Calculated properties

compound & symmetry & method & remark & result & expt. \\
\hline
tetragonal Sc$_5$OsZn$_4$ & P4/mmm & the Boltzmann equation for a metal (on r²SCAN's electron-phonon coupling, with PBEsol's spin-orbit correction) & - & mean free path of electrons at 300 K 5.5 nm; phonon-limited resistivity at 300 K 24.77 μΩ cm; resistivity at 300 K of a square wire 8 nm wide in r2SCAN, with any correction for spin-orbit coupling 32.8 μΩ cm; Drude lifetime of the electrons at 300 K in r2SCAN, with any correction for spin-orbit coupling 10.6 fs; ratio of the highest to the lowest resistivity by direction in r2SCAN, with any correction for spin-orbit coupling 1.17; phonon-limited resistivity at 300 K along the best direction in r2SCAN, with any correction for spin-orbit coupling 22.35 μΩ cm & - \\
1T-zirconium ditelluride & - & phonons alone in PBEsol, at 300 K & relaxed again to a volume 10% smaller than its try's & mean free path of electrons at 300 K 6.8 nm & - \\
titanium nitride & - & phonons alone in r²SCAN, at 300 K & - & mean free path of electrons at 300 K 3.8 nm; phonon-limited resistivity at 300 K 16.48 μΩ cm & resistivity 21.7 μΩ cm (face-centred cubic) \\
rhombohedral Y$_3$Pd$_2$ & R-3 & phonons alone in PBEsol, at 300 K & - & mean free path of electrons at 300 K 1.4 nm & - \\